Q: What does r2SCAN+rVV10 give for a Hg3ZnS4(110) slab (space group P-43m) (terminated by HgZnS2 over S, from the bulk band edges)?
A: The ionization potential is 5.89 eV.

Q: What does DFT-HSE06 give for a gamma-magnesium orthogermanate(110) slab (terminated by half a layer of MgO2 over MgGeO2, from the bulk band edges)?
A: The ionization potential is 8.74 eV.

Q: What does DFT-r2SCAN give for a (100) slab of mullite-type PbAlO(BO3) (terminated by O (out of 3 O) over B, 2 O (out of 3 O) and O, from the bulk band edges)?
A: The ionization potential is 7.17 eV.

Q: What does r2SCAN+rVV10 give for an AgIn5Te8(103) slab (space group P-42m) (terminated by half a layer of AgIn over 2 Te, from the bulk band edges)?
A: The ionization potential is 5.17 eV.

Q: What does DFT-HSE06 give for an InAl3P4(110) slab (space group P-43m) (terminated by InAlP2 over P, from the bulk band edges)?
A: The ionization potential is 6.00 eV.

Task: estimate the DFT-r2SCAN result for the (01-12) surface of Ba4TiRu3O12 (space group R-3m) (ending in BaO over BaO2, from the bulk band edges).
Answer: ionization potential 2.87 eV

Task: estimate the DFT-HSE06 result for the (0001) surface of Fe2ScF9 (space group P-3m1) (ending in half a plane of F over Fe, from the bulk band edges).
Answer: ionization potential 12.33 eV

Q: What does DFT-HSE06 give for a Ge4Se3S(110) slab (space group Pmn2_1) (terminated by Se over Ge, from the bulk band edges)?
A: The ionization potential is 4.90 eV.

Task: estimate the DFT-HSE06 result for a barium zinc oxide(130) slab (space group Cmcm) (terminated by Zn over Ba, from the bulk band edges).
Answer: ionization potential 4.39 eV

Task: estimate the DFT-HSE06 result for a Ge5Te4Se(31-2) slab (space group C2/m) (terminated by Ge5Te4Se over Ge5Te4Se, from the bulk band edges).
Answer: ionization potential 4.16 eV

Task: estimate the DFT-HSE06 result for a ZnAu2F8(010) slab (space group P2_1/c) (terminated by F over AuF2 (out of AuF3), F (out of AuF3) and Zn, from the bulk band edges).
Answer: ionization potential 9.88 eV

Task: estimate the DFT-HSE06 result for a Ba3GaSb3(100) slab (space group Pnma) (terminated by 3 Ba (out of Ba3Sb3) over 3 Sb (out of Ba3Sb3), 2 Ga, Ba3Sb3, Ba3Sb3, 2 Ga, Ba3Sb3, Ba3Sb3 and 2 Ga, from the bulk band edges).
Answer: ionization potential 3.25 eV

Task: estimate the DFT-r2SCAN result for a Ba2Cu2O5(011) slab (space group Pna2_1) (terminated by Ba over O, from the bulk band edges).
Answer: ionization potential 3.76 eV

Q: What does DFT-HSE06 give for the (100) surface of LiZn(CO3)(OH) (space group Pmn21) (ending in LiZn(CO3)(OH) over LiZn(CO3)(OH), from the bulk band edges)?
A: The ionization potential is 7.78 eV.

Task: estimate the r2SCAN+rVV10 result for an In4AsP3(010) slab (space group Amm2) (terminated by In2AsP over In2P2, from the bulk band edges).
Answer: ionization potential 5.29 eV

Q: What does DFT-HSE06 give for a RbEr2Cu3S5(001) slab (space group Cmcm) (terminated by RbCuS over S, from the bulk band edges) (remark: 4f levels left out)?
A: The ionization potential is 4.46 eV.

Task: estimate the DFT-HSE06 result for an In2GeS4(100) slab (space group C2/m) (terminated by half a layer of Ge over S, from the bulk band edges).
Answer: ionization potential 5.28 eV

Q: What does r2SCAN+U give for a Ba2NiRhO6(111) slab (space group Fm-3m) (terminated by half a layer of Ni over BaO3, from the bulk band edges)?
A: The ionization potential is 4.87 eV.

Task: estimate the DFT-r2SCAN result for the (21-34) surface of Ca3WO6 (space group R-3) (ending in Ca over CaO3, from the bulk band edges).
Answer: ionization potential 5.62 eV

Q: What does DFT-r2SCAN give for the (10-10) surface of 10H-SiC (space group P3m1) (ending in Si2C2 (out of Si3C3) over Si4C4, from the bulk band edges)?
A: The ionization potential is 5.85 eV.
As measured, SiC (phase not stated) has an ionisation energy of 6.46 eV (p-type; sum of electron affinity and band gap).

Task: estimate the DFT-HSE06 result for a barium metavanadate(20-1) slab (space group C2/m) (terminated by O over V, from the bulk band edges).
Answer: ionization potential 9.36 eV

Q: What does DFT-HSE06 give for the (01-18) surface of MgHgSe2 (space group R3m) (ending in MgSe (out of MgHgSe2) over MgHgSe2, from the bulk band edges)?
A: The ionization potential is 6.28 eV.

Q: What does DFT-r2SCAN give for a Ba2LaTaO6(001) slab (space group P2_1/c) (terminated by 2 O over LaTa, from the bulk band edges)?
A: The ionization potential is 5.27 eV.

Q: What does DFT-r2SCAN give for a Zr3GeO8(001) slab (space group I-42m) (terminated by 2 O over 2 Zr, from the bulk band edges)?
A: The ionization potential is 8.00 eV.